Simulation summary

Compound; Space group; Case; Theory; Result
tetragonal Mo2 Pt1 Rh1; No. 123; neutral molybdenum on the platinum site, calculated in a cell of 32 atoms; DFT (PBEsol); density of states within about 0.4 eV of the Fermi energy 0.730 states/eV per atom
orthorhombic Ag1 Cu1 Li5; No. 44; -; r²SCAN+D3(BJ); density of states within about 0.4 eV of the Fermi energy 0.331 states/eV per atom
Y5Ga3Ge; Cm; -; DFT (PBEsol); "density of states within about 0.4 eV of the Fermi energy 0.735 states/eV per atom; excess enthalpy over a mechanical mixture of C2/m Y5Ga4 and C2/m Y5Ge4 -7.250 meV/atom"
tetragonal Mn1 Mo1 V2; No. 123; -; r2SCAN meta-GGA; density of states within about 0.4 eV of the Fermi energy 0.583 states/eV per atom
hexagonal As2 La2 Pt1; No. 194; -; r2SCAN meta-GGA; density of states within about 0.4 eV of the Fermi energy 0.209 states/eV per atom
tetragonal Pd1 Ta1; No. 129; arsenic-for-tantalum substitution, 1-in-16 replacement; r2SCAN meta-GGA; density of states within about 0.4 eV of the Fermi energy 0.491 states/eV per atom
cubic Ga1 Pt1 V6; No. 200; neutral missing platinum atom, calculated in a cell of 32 atoms; r²SCAN+D3(BJ)-ATM; density of states within about 0.4 eV of the Fermi energy 1.175 states/eV per atom
orthorhombic S8 Sn1 Ta1 W2; No. 44; -; HSE06 hybrid DFT; density of states within about 0.4 eV of the Fermi energy 0.162 states/eV per atom